Computed values

We ran transition-state theory on ωB97M-V//r²SCAN+rVV10 on the reaction O-H* + MoCp2H2 → O-MoH(C5H5)2* + H2 (MoCp2H2 = bis(cyclopentadienyl)dihydridomolybdenum) at a full inhibitor layer of bis(dimethylamino)dimethylsilane (bound by SiMe2(NMe2)2 + H* → SiC4H12N* + C2H7N; 2.1 per nm²), less one molecule per cell, on a-SiO2 with an OH site density of 4.1 sites/nm² (lateral cell area 1.45 nm², under 10 Pa of gas) (remark: not checked against measurements; a spectator ligand has slipped on or left its metal; includes a rearrangement of the surface; one patch of a glass that a learned potential made; the reference layer relaxed to a lower form; the slab has a lower form; with estimated vibrations) and found that its log10 of the net rate per site in s⁻¹, ignoring competing reactions (150 °C) is -23.5, its log10 of the net rate per site in s⁻¹, ignoring competing reactions (250 °C) is -19.1 and its log10 of the net rate per site in s⁻¹, ignoring competing reactions (350 °C) is -16.1.